First-principles data

Task: estimate the LDA result for triclinic Ag4GeS8SnZn2 (P1) (remark: doubtful: it includes the strain energy of another functional's geometry).
Answer: energy relative to the composition-weighted average of Ag2ZnSnS4 and Ag2ZnGeS4 in their Pc forms 2.328 meV per atom